| formula | system | method | remark | result |
|---|---|---|---|---|
| am-Ta2O5 with a surface OH concentration of 4.7 per nm² | N atom (bonded to 2 C and Si, and to Ta of the surface) of intact adsorbed SiMe3(NMe2), coverage 0.79 per nm² | r²SCAN+rVV10 | one small patch, and a learned potential made the glass; the surface is metastable, as it has a lower form; at best metastable, as a reacted form is lower | interatomic distance between bonded N and C atoms 1.49 angstrom; interatomic distance between bonded N and Si atoms 1.81 angstrom; interatomic distance of the N-Ta bond (adsorbate to substrate) 2.60 angstrom; vertical position with respect to the top non-H surface atom prior to adsorption -1.5 angstrom |
| Pt(111), with a quarter layer of O in fcc hollows (2×2) | N atom (in C5H4N; bonded to 2 C, and to Pt of the surface) of reacted pyridine (split into C5H4N (on O and Pt) and H (on Pt)), coverage 0.94 per nm² | r²SCAN+rVV10 | other products may be lower | interatomic distance between bonded N and C atoms 1.36 angstrom; interatomic distance of the N-Pt bond (adsorbate to substrate) 2.07 angstrom; vertical position with respect to the top non-H surface atom prior to adsorption 1.0 angstrom |
| hydroxyl-covered anatase TiO2(001) with a terminal OH density of 4.7 × 10¹⁴ cm⁻² | N atom (in C8H20N2Ti; bonded to 2 C and Ti; one of 2 alike) of the adsorbed product of the step O-H* + O-Ti(NEt2)3* → (O)2Ti(NEt2)2* + HNEt2 (earlier: Ti(NEt2)4 binds at O-H and loses NEt2 as HNEt2), coverage 0.78 per nm² | r²SCAN+rVV10 | the real surface's full reconstruction is left out; the product may have lower forms | interatomic distance between bonded N and C atoms 1.46 angstrom; interatomic distance between bonded N and Ti atoms 1.88 angstrom; vertical position with respect to the top non-H surface atom prior to adsorption 2.4 angstrom |
| hydroxylated monoclinic HfO2(-111), with 2.3 terminal OH and 2.3 bridging OH per nm² | N atom (in C16H40N4Ta; bonded to C and Ta) of reacted Ta(NtBu)(NEt2)3 (turned into C16H40N4Ta (with H from the slab, on O)), coverage 0.57 per nm² | r²SCAN+rVV10 | other products may be lower | interatomic distance between bonded N and C atoms 1.44 angstrom; interatomic distance between bonded N and Ta atoms 1.80 angstrom; vertical position with respect to the top non-H surface atom prior to adsorption 4.1 angstrom |
| structurally distorted (100)-oriented cubic TaN with a bare surface | N atom (in C12H30N4W; bonded to C and W, and to Ta of the surface; one of 2 alike) of reacted W(NtBu)2(NMe2)2 (split into C10H24N3W (on N and Ta) and C2H6N (on Ta)), coverage 0.65 per nm² | r²SCAN+rVV10 | the thin slab distorts; the surface is metastable, as it has a lower form; other products may be lower | interatomic distance between bonded N and C atoms 1.48 angstrom; interatomic distance between bonded N and W atoms 2.09 angstrom; interatomic distance of the N-Ta bond (adsorbate to substrate) 1.93 angstrom; vertical position with respect to the top non-H surface atom prior to adsorption 1.6 angstrom |
| buckled-dimer Si0.5Ge0.5(100)p(2×2) surface without adsorbates | N atom (in C2H6N; bonded to 2 C, and to Si of the surface) of reacted HfCp(NMe2)3 (split into C9H17HfN2 (on Ge) and C2H6N (on Si)), coverage 0.82 per nm² | r²SCAN+rVV10 | one random arrangement of the alloy; other products may be lower | interatomic distance between bonded N and C atoms 1.45 angstrom; interatomic distance of the N-Si bond (adsorbate to substrate) 1.73 angstrom; vertical position with respect to the top non-H surface atom prior to adsorption 1.1 angstrom |
| ZnO(10-10) (wurtzite, clean surface) | N atom (in C6H18N3Zr; bonded to 2 C and Zr, and to Zn of the surface; one of 2 alike) of the adsorbed product of the step Zr(NMe2)4 → Zr(NMe2)3* + NMe2*, coverage 0.75 per nm² | r²SCAN+rVV10 | the product may have lower forms | interatomic distance between bonded N and C atoms 1.47 angstrom; interatomic distance between bonded N and Zr atoms 2.25 angstrom; interatomic distance of the N-Zn bond (adsorbate to substrate) 2.03 angstrom; vertical position with respect to the top non-H surface atom prior to adsorption 1.8 angstrom |